We ran r2SCAN on LiZr$_3$N$_4$ in I4/mmm, #139 and found that its density is 6.05 g/cm³, its energy above competing phases is 15 meV/atom, its cohesive energy is 6.48 eV/atom and its states at Fermi level is 0.14 per eV per atom. When ThMn$_2$SiC in Cmcm, #63 is calculated with r2SCAN, the density is 8.08 g/cm³, the energy above competing phases is -83 meV/atom, the cohesive energy is 5.45 eV/atom and the states at Fermi level is 0.12 per eV per atom. We ran vdW-DF-cx on TmPtOS$_2$Cl in P$\bar{3}$m1, #164 and found that its density is 7.17 g/cm³ and its energy above competing phases is 18 meV/atom. When Ge$_2$P$_2$S$_6$ in P3, #143 is calculated with r2SCAN+D4, the density is 2.91 g/cm³. When Mo$_2$In$_9$S$_4$ in P$\bar{3}$m1, #164 is calculated with r2SCAN+rVV10, the density is 6.61 g/cm³, the energy above competing phases is 24 meV/atom, the cohesive energy is 3.58 eV/atom and the states at Fermi level is 0.30 per eV per atom. When ZnSiSb2 in I-42d is calculated with r2SCAN+rVV10, the density is 5.16 g/cm³, the energy above competing phases is 40 meV/atom and the cohesive energy is 3.02 eV/atom. When Sr2AuBi in Fm-3m is calculated with r2SCAN+rVV10, the density is 7.80 g/cm³, the energy above competing phases is 39 meV/atom and the cohesive energy is 3.53 eV/atom. We ran r2SCAN+rVV10 on Cs2Bi2ZnS5 in Pnma and found that its density is 5.14 g/cm³, its energy above competing phases is -13 meV/atom and its cohesive energy is 3.33 eV/atom. We ran r2SCAN on InCrGeS$_4$ in P2/m, #10 and found that its density is 3.85 g/cm³, its energy above competing phases is 146 meV/atom and its cohesive energy is 3.67 eV/atom. When CaGa2P2 in P63/mmc is calculated with r2SCAN, the density is 3.83 g/cm³, the energy above competing phases is -34 meV/atom and the cohesive energy is 3.72 eV/atom. Experiment gives it a density of 3.853 g/cm³ (hexagonal, single crystal, 200 K, X-ray density). We ran r2SCAN on Lu$_3$YB$_4$ in R$\bar{3}$m, #166 and found that its density is 8.74 g/cm³, its energy above competing phases is 56 meV/atom, its cohesive energy is 5.76 eV/atom and its states at Fermi level is 0.44 per eV per atom. When LaAgAl in I4$_1$md, #109 is calculated with PBE, the density is 5.86 g/cm³, the energy above competing phases is 67 meV/atom, the cohesive energy is 3.73 eV/atom and the states at Fermi level is 1.04 per eV per atom. We ran r2SCAN on TmTl$_9$ in Cmmm, #65 and found that its density is 11.67 g/cm³ and its states at Fermi level is 0.485 per eV per atom. We ran r2SCAN on Pd$_2$PtH$_2$ in Cc, #9 and found that its density is 12.95 g/cm³, its cohesive energy is 3.77 eV/atom and its states at Fermi level is 0.257 per eV per atom. We ran r2SCAN+rVV10 on Li$_2$RhSb in F$\bar{4}$3m, #216 and found that its density is 6.61 g/cm³, its energy above competing phases is 85 meV/atom, its cohesive energy is 3.54 eV/atom and its states at Fermi level is 0.44 per eV per atom. We ran r2SCAN+rVV10 on Na2Cu2S2Br in R-3m and found that its density is 3.99 g/cm³, its energy above competing phases is 21 meV/atom, its cohesive energy is 3.55 eV/atom and its states at Fermi level is 0.55 per eV per atom. When PdAsSe in C2/c is calculated with r2SCAN+rVV10, the density is 6.77 g/cm³, the energy above competing phases is 53 meV/atom and the cohesive energy is 3.75 eV/atom. In experiments on PdAsSe (kalungaite, Pa-3), the density is 7.59 g/cm³ (calculated from X-ray cell, natural mineral). We ran r2SCAN+rVV10 on Na$_2$AuBi in P6$_3$/mmc, #194 and found that its density is 7.22 g/cm³, its energy above competing phases is 43 meV/atom, its cohesive energy is 2.53 eV/atom and its states at Fermi level is 0.05 per eV per atom. We ran r2SCAN on higher manganese silicide Mn$_4$Si$_7$ and found that its density is 5.39 g/cm³ and its cohesive energy is 4.39 eV/atom. As measured, Mn4Si7 (P-4c2) has a density of 5.186 g/cm³ (tetragonal Mn4Si7 type). We ran r2SCAN on KHf$_3$N$_4$ in R3m, #160 and found that its density is 9.78 g/cm³, its cohesive energy is 6.48 eV/atom and its states at Fermi level is 0.161 per eV per atom. When ZrNbGe$_2$Sb$_2$ in P4mm, #99 is calculated with r2SCAN, the density is 7.88 g/cm³, the energy above competing phases is 1 meV/atom, the cohesive energy is 4.67 eV/atom and the states at Fermi level is 0.28 per eV per atom. We ran r2SCAN+rVV10 on Ba2GeBr6 in P31m and found that its density is 4.85 g/cm³, its energy above competing phases is 19 meV/atom and its cohesive energy is 3.81 eV/atom. When delafossite AgLuO$_2$ in R$\bar{3}$m, #166 is calculated with r2SCAN+rVV10, the density is 8.48 g/cm³ and the cohesive energy is 5.86 eV/atom. We ran r2SCAN on FeSeS in P21/c and found that its density is 6.18 g/cm³ and its cohesive energy is 3.78 eV/atom.